Simulation summary

crystal	symmetry	theory	result
CuNaO₈S₂	#12	r2SCAN meta-GGA	electron density of states mass 7.0 m_e; effective density of conduction states at 300 K 4.6e+20 per cm³; distance to the next conduction band of its spin 0.07 eV; hole mass 2.8 m_e; hole density of states mass 3.3 m_e; effective density of valence states at 300 K 1.5e+20 per cm³
Ag₂Br₃ClHg	#8	r2SCAN+rVV10	electron effective mass 0.32 electron masses
In₂LaSc	#225	r2SCAN meta-GGA	electrons per atom (filled shells, La 5d) 2.5; band centre from the Fermi level (filled shells, La 5d) -2.26 eV; electrons per atom (filled shells, La 4f) 0.2; band centre from the Fermi level (filled shells, La 4f) -1.02 eV; electrons per atom (filled shells, Sc 3d) 1.6; band centre from the Fermi level (filled shells, Sc 3d) -1.23 eV
Be₃NbPt₄	#123	r2SCAN meta-GGA	unscreened plasma energy of free electrons 5.62 eV; least unscreened plasma energy over polarisations 4.97 eV; lowest plasmon 23.98 eV; plasmonic quality −ε1/ε2 at 633 nm 0.10; sunlight absorbed by an opaque piece 40 %; daylight through a 10 nm film 21 %
YPd14Sn	P4/mmm	r2SCAN meta-GGA	resistivity times mean free path along worst axis 14.8 ×10⁻¹⁶ Ω m²
P₂PdRb₄Se₈	#2	r2SCAN+rVV10 shifted to the HSE06 gap	refractive index at long wavelengths 2.21; electronic permittivity 4.90; refractive index at 589 nm 2.38; birefringence at long wavelengths 0.228; birefringence at 589 nm 0.313; onset of direct absorption at 1 per μm 2.49 eV
Eu3Ir2H12	P-3m1	r2SCAN meta-GGA	electron effective mass 1.00 electron masses
CuFeNiPt	#119	r2SCAN meta-GGA	states at Fermi level with spin-orbit coupling 0.44 per eV per atom; cohesive energy with spin-orbit coupling 4.75 eV/atom
BaCsH₆Rh	#216	r2SCAN meta-GGA	electron density of states mass 2.9 m_e; effective density of conduction states at 300 K 1.3e+20 per cm³; distance to the next conduction band 1.34 eV; hole mass 31 m_e; hole density of states mass 43 m_e; effective density of valence states at 300 K 7.1e+21 per cm³
AsCFeNa₂O₇	#11	r2SCAN+U shifted to the HSE06 gap	refractive index at 589 nm (nearly perpendicular to the ac plane) 1.67; refractive index at 589 nm (nearly perpendicular to the bc plane) 1.68; refractive index at 589 nm (at 5° from c) 1.79
Pu₂S₆Tl₃Zr	#12	r2SCAN+rVV10	magnetic moment 0.9 μB per atom
CuRh₅	#123	r2SCAN meta-GGA	absorption of a small sphere in water (400 to 700 nm) 7.5 μm²/μm³; absorption of a small sphere in water (700 to 1350 nm) 1.6 μm²/μm³
Fe₃GaN	#166	r2SCAN meta-GGA	colour CIELAB (L*) 72; colour CIELAB (a*) 3; colour CIELAB (b*) 0.00; colour CIELAB (C*) 3
Er₆GeZn₂₃	#225	r2SCAN meta-GGA	permittivity at 633 nm (ε1) -3.8; permittivity at 633 nm (ε2) 25
CoTcO4Cl	P-1	r2SCAN+U+rVV10	electron mass (at 10° from [01−1]) 3.8 m_e; electron mass (at 18° from [1−10]) 12 m_e; electron mass (at 15° from [111]) 13 m_e
O₁₂P₃Ti₂Zn	#167	r2SCAN+U	mean Bader basin volume (Zn) 10.2 Å³; mean Bader basin volume (Ti) 7.3 Å³; mean Bader basin volume (P) 2.8 Å³; mean Bader basin volume (O) 15.3 Å³
Sc2TiAlN	P4/mmm	r2SCAN meta-GGA	volume 16 Å³ per atom
MnMoO₆Sr₂	#15	r2SCAN+U	hole mass (at 13° from c) 0.76 m_e; hole mass (at 13° from the normal to the bc plane) 0.77 m_e; hole mass (along b) 1.2 m_e
Ag₂LaMg₆	#123	r2SCAN meta-GGA	states at the Fermi level per eV per atom of its element (La 5d) 1.38; states at the Fermi level per eV per atom of its element (La 4f) 0.11; states at the Fermi level per eV per atom of its element (Ag 4d) 0.048
Br₄CsRb₃	#65	r2SCAN+SOC	valence spin splitting 0.00 meV; valence spin splitting coefficient α 0.00 eV Å; conduction spin splitting 0.00 meV; conduction spin splitting coefficient α 0.00 eV Å
Ba₃OSb₄	#14	r2SCAN+rVV10	formation energy -1.4 eV per atom
LiZnInF6	P42nm	r2SCAN shifted to the HSE06 gap	refractive index at 589 nm (across c) 1.47; refractive index at 589 nm (along c) 1.50
Nb₅S₂₀V₃	#8	r2SCAN+rVV10	shear modulus 29.7 GPa; Young's modulus 71.3 GPa; Poisson ratio 0.20; density 3.89 g/cm³; hydrostatic bulk modulus 34.3 GPa; universal anisotropy index 1.8
N₂Na₃Os	#14	r2SCAN meta-GGA	electrons per atom (filled shells, Os 5d) 6.2; band centre from the valence band top (filled shells, Os 5d) -3.67 eV; electrons per atom (filled shells, N 2p) 4.2; band centre from the valence band top (filled shells, N 2p) -4.18 eV
I₄Zr	#15	r2SCAN+rVV10 shifted to the HSE06 gap	refractive index at long wavelengths 2.36; electronic permittivity 5.57; refractive index at 589 nm 2.63; birefringence at long wavelengths 0.071; birefringence at 589 nm 0.102; onset of direct absorption at 1 per μm 2.69 eV
Bi₃MnNa₄S₈	#166	r2SCAN+SOC	magnetic anisotropy constant 0.045 MJ/m³; magnetic anisotropy energy 0.10 meV per magnetic atom; spin magnetisation 0.13 T
Nb4WMo5	P4/mmm	r2SCAN meta-GGA	volume 16 Å³ per atom
LiNaS₄Ta₂	#164	r2SCAN meta-GGA	electron mass (in the ab plane) 0.70 m_e; electron mass (along c) 0.42 m_e
As₂PtS₃Y₆	#12	r2SCAN meta-GGA	bulk modulus 84 GPa
FFeI₆Na₄	#216	r2SCAN+U+rVV10	electron density of states mass 2.0 m_e; effective density of conduction states at 300 K 7e+19 per cm³; distance to the next conduction band of its spin 0.13 eV; hole mass 2.7 m_e; hole density of states mass 4.2 m_e; effective density of valence states at 300 K 2.1e+20 per cm³
Al₂PdPtZr₂	#187	r2SCAN meta-GGA	electrons per atom (filled shells, Al 3p) 2.3; band centre from the Fermi level (filled shells, Al 3p) -3.07 eV
CaCl₆LaTl	#163	r2SCAN shifted to the HSE06 gap+SOC	onset of direct absorption at 1 per μm 5.57 eV; theoretical onset above band gap 0.36 eV; onset of direct absorption at 10 per μm 5.93 eV; direct absorption at 589 nm 0.00 per μm; efficiency of an ideal solar cell 0.5 μm thick by direct absorption 0.0 %